crystal  system  functional  remark  initial-state In 1s core-level shift (CLS) from the mean In binding energy in the defect-free film [eV]  In 1s BE shift (initial state only, same atom, defective minus pristine) [eV]
non-crystalline In-Ga oxide of metal composition In:Ga = 1:2  In atom (neighbours O at 2.08, 2.10, 2.14, 2.14 and 2.45 Å; nearest metal Ga at 2.99 Å; 2.11 Å from the defect) at an O vacancy (charge +2; the missing O was bonded to 2 In and 1 Ga; nearest metals In at 2.1 Å, Ga at 2.2 Å, In at 2.5 Å, In at 2.9 Å and In at 3.1 Å)  r2SCAN meta-GGA  not checked against measurements; a learned potential made the glass; includes a lasting rearrangement of the glass; without the cell's charged background, about 0.2 eV higher per unit of positive charge; with the core hole its sign may differ  0.66  0.65
a-In–Ga–Zn–O with cation ratio In:Ga:Zn = 2:1:2  In atom (bonded to 5 O; 3.93 Å from the defect) at an O vacancy with one H 2.1 Å away (charge -1; as H on metal; the missing O was bonded to 3 In and 1 Zn; the metals nearest to the vacant site are Zn at 1.7 Å, In at 1.7 Å, In at 2.1 Å, In at 2.6 Å and Zn at 3.6 Å)  r2SCAN meta-GGA  not checked against measurements; a learned potential made the glass; it may ionize in a larger cell; metals trap two of the electrons, and in HSE06 such forms are almost never as stable as charge +1; without the cell's charged background, about 0.2 eV higher per unit of positive charge; with the core hole its sign may differ  -0.26  -0.28
non-crystalline In-Zn oxide of metal composition In:Zn = 2:1  In atom (bonded to 6 O; 3.33 Å from the defect) at an O vacancy (charge +2; the missing O was bonded to 4 In; nearest metals In at 2.1 Å, In at 2.3 Å, In at 2.5 Å, In at 2.6 Å and In at 3.3 Å)  r2SCAN meta-GGA  not checked against measurements; a learned potential made the glass; without the cell's charged background, about 0.2 eV higher per unit of positive charge; with the core hole its sign may differ  0.34  0.12
non-crystalline In-Ga oxide of metal composition In:Ga = 2:1  In atom (bonded to 6 O; to 5 O without the defect; 3.56 Å from the defect) at an O vacancy (charge +2; the missing O was bonded to 4 In; nearest metals In at 2.1 Å, In at 2.2 Å, In at 2.4 Å, In at 2.7 Å and In at 3.2 Å)  r2SCAN meta-GGA  not checked against measurements; a learned potential made the glass; without the cell's charged background, about 0.2 eV higher per unit of positive charge; with the core hole its sign may differ  -0.39  -0.49